RPBE gives Pt2Bi3Br2 (space group R-3m) (remark: on (0001)) a DFT-RPBE potential of zero charge (pzc) of 1.18 V and a RPBE electric double-layer capacitance of 10.9 μF/cm².

RPBE predicts that PtTe (space group P4_2/mmc) (remark: on (101)) has a DFT-RPBE potential of zero charge (pzc) of 0.29 V and a RPBE electric double-layer capacitance of 12.4 μF/cm².

RPBE predicts that cubic CoGe (remark: on (110)) has a DFT-RPBE potential of zero charge (pzc) of -0.01 V and a RPBE electric double-layer capacitance of 13.7 μF/cm².

RPBE gives MnCo (space group P4/nmm) (remark: on (001)) a DFT-RPBE potential of zero charge (pzc) of -1.43 V and a RPBE electric double-layer capacitance of 20.0 μF/cm².

RPBE gives δ-Pd2Al3 (remark: on (01−11)) a DFT-RPBE potential of zero charge (pzc) of -0.61 V and a RPBE electric double-layer capacitance of 34.1 μF/cm².

RPBE predicts that In3Te2 (space group R-3m) (remark: on (0001)) has a DFT-RPBE potential of zero charge (pzc) of 0.22 V and a RPBE electric double-layer capacitance of 13.2 μF/cm².

RPBE gives Pt6Sn5 (space group C2/c) (remark: on (112)) a DFT-RPBE potential of zero charge (pzc) of -0.39 V and a RPBE electric double-layer capacitance of 17.7 μF/cm².

RPBE gives CuTe (space group P-3m1) (remark: on (0001)) a DFT-RPBE potential of zero charge (pzc) of 0.20 V and a RPBE electric double-layer capacitance of 13.0 μF/cm².

RPBE gives CsPd15S2 (space group P-3) (remark: on (0001)) a DFT-RPBE potential of zero charge (pzc) of -1.89 V and a RPBE electric double-layer capacitance of 10.4 μF/cm².

RPBE predicts that Cs6RhPd23Te12 (space group Cm) (remark: on (001)) has a DFT-RPBE potential of zero charge (pzc) of -2.32 V and a RPBE electric double-layer capacitance of 11.5 μF/cm².

RPBE predicts that Ni4O3 (space group Pm-3m) (remark: on (100)) has a DFT-RPBE potential of zero charge (pzc) of -0.90 V and a RPBE electric double-layer capacitance of 13.1 μF/cm².

RPBE gives CsPt2Zn3 (space group Cmcm) (remark: on (100)) a DFT-RPBE potential of zero charge (pzc) of -2.08 V and a RPBE electric double-layer capacitance of 13.8 μF/cm².